Calculated properties

## Mn₃Al₅ (space group #123)
r2SCAN, for the best-conducting or the mean polarisation results
lowest plasmon excitation energy (polarization-averaged or polarized along the best-conducting direction): 17.27 eV

## Ca₂AlTiO₅ (space group #46)
r2SCAN, for the best-conducting or the mean polarisation results
lowest plasmon excitation energy (polarization-averaged or polarized along the best-conducting direction): 1.36 eV

## Y₄InTe₃ (space group #65)
r2SCAN+rVV10, for the best-conducting or the mean polarisation results
remark: above a zero of ε1 at 0.92 eV that is too damped to count
lowest plasmon excitation energy (polarization-averaged or polarized along the best-conducting direction): 15.15 eV

## Ti2AlSi3 (space group Amm2)
r2SCAN+rVV10, for the best-conducting or the mean polarisation results
remark: above a zero of ε1 at 0.92 eV that is too damped to count
lowest plasmon excitation energy (polarization-averaged or polarized along the best-conducting direction): 18.75 eV

## FeCo₄Ga (space group #156)
r2SCAN, for the best-conducting or the mean polarisation results
remark: above a zero of ε1 at 5.65 eV that is too damped to count
lowest plasmon excitation energy (polarization-averaged or polarized along the best-conducting direction): 16.04 eV

## Ti₃NbIr₂ (space group #65)
r2SCAN, for the best-conducting or the mean polarisation results
remark: above a zero of ε1 at 0.85 eV that is too damped to count
lowest plasmon excitation energy (polarization-averaged or polarized along the best-conducting direction): 11.46 eV

## MnP-type platinum monogermanide (space group #62)
r2SCAN, for the best-conducting or the mean polarisation results
remark: above a zero of ε1 at 1.44 eV that is too damped to count
lowest plasmon excitation energy (polarization-averaged or polarized along the best-conducting direction): 18.15 eV

## YZr₂Sn (space group #225)
r2SCAN, for the best-conducting or the mean polarisation results
remark: above a zero of ε1 at 0.48 eV that is too damped to count
lowest plasmon excitation energy (polarization-averaged or polarized along the best-conducting direction): 14.98 eV

## SrInBi (space group #129)
r2SCAN, for the best-conducting or the mean polarisation results
remark: above a zero of ε1 at 0.49 eV that is too damped to count
lowest plasmon excitation energy (polarization-averaged or polarized along the best-conducting direction): 10.28 eV

## A15 Nb3Al (space group Pm-3n)
r2SCAN, for the best-conducting or the mean polarisation results
remark: above a zero of ε1 at 1.69 eV that is too damped to count
lowest plasmon excitation energy (polarization-averaged or polarized along the best-conducting direction): 19.22 eV

## Y₅GaTe₄ (space group #87)
r2SCAN+rVV10, for the best-conducting or the mean polarisation results
remark: above a zero of ε1 at 1.05 eV that is too damped to count
lowest plasmon excitation energy (polarization-averaged or polarized along the best-conducting direction): 15.67 eV

## Mo5Ge3 (space group I4/mcm), wavelength: 250, thickness: 10
PBEsol, for the best-conducting or the mean polarisation results
remark: above a zero of ε1 at 0.41 eV that is too damped to count
lowest plasmon excitation energy (polarization-averaged or polarized along the best-conducting direction): 21.51 eV

## kappa-phase Hf₉Mo₄Fe
r2SCAN, for the best-conducting or the mean polarisation results
remark: above a zero of ε1 at 1.01 eV that is too damped to count
lowest plasmon excitation energy (polarization-averaged or polarized along the best-conducting direction): 19.30 eV

## La₃Mn₄Sn₄ (space group #71)
r2SCAN, for the best-conducting or the mean polarisation results
remark: above a zero of ε1 at 0.18 eV that is too damped to count
lowest plasmon excitation energy (polarization-averaged or polarized along the best-conducting direction): 13.03 eV

## Sc₄SbTe₃ (space group #194)
r2SCAN+D4, for the best-conducting or the mean polarisation results
remark: above a zero of ε1 at 1.39 eV that is too damped to count
lowest plasmon excitation energy (polarization-averaged or polarized along the best-conducting direction): 16.39 eV

## Ba₃Ti₃O₈ (space group #12)
r2SCAN, for the best-conducting or the mean polarisation results
remark: above a zero of ε1 at 0.87 eV that is too damped to count
lowest plasmon excitation energy (polarization-averaged or polarized along the best-conducting direction): 13.03 eV